Computed values

AlGa5P3N3 (Cm) | PBEsol | density: 4.681 g/cm³ | mean distance to the nearest neighbour: 2.047 Å | lattice constant a: 13.11 Å | lattice constant b: 3.493 Å | lattice constant c: 8.227 Å | β of the conventional cell: 105.9 °
GeSi4C4Sn (Cm), neutral native C interstitial, 30 atoms per supercell, pure elements as reference | SevenNet-l3i5 (machine-learned potential) | formation energy: 2.28 eV
Sn2SiGe3 (P3m1) | MACE-MPA-0 (machine-learned potential) | elastic constant C44: 20.19 GPa | Poisson's ratio (Hill average): 0.326 | Vickers hardness (empirical estimate): 3.440 GPa | longitudinal speed of sound in a polycrystal: 4.177 km/s | transverse speed of sound in a polycrystal: 2.121 km/s | elastic Debye temperature: 237.7 K
Sn2GaY2As (Amm2) | PBE | volume: 24.2 Å³ per atom
TaHf3S3Se5, Cl on the S site (site 3 of 3) in a sheet, doped with 11.1% chlorine | PBE (remark: doubtful: the cells may differ in a second way, such as a distortion that only some of them made, so their differences needn't come from the stated change) | work function: 5.03 eV
InSc2 (P6_3/mmc), (10-10) surface, d_slab = 12.9 Å | PBEsol | mean distance to the nearest neighbour: 2.925 Å | distance between the film's outermost nuclei: 11.50 Å | shortest distance between two atoms: 2.814 Å
AlGaScN3 (Imm2), neutral Ga on the Al site, 30 atoms per supercell, pure elements as reference | revPBE (remark: doubtful: it includes the strain energy of another functional's geometry) | formation energy: 2.29 eV
In2PSb (P3m1), Te on the Sb site, +0.5% (0001) epitaxial strain, dopant fraction 1/9 | LDA | lattice constant a: 4.351 Å | lattice constant c: 7.136 Å | mean distance from the doped site to its 4 nearest neighbours: 2.854 Å | change in volume per atom: -0.034 %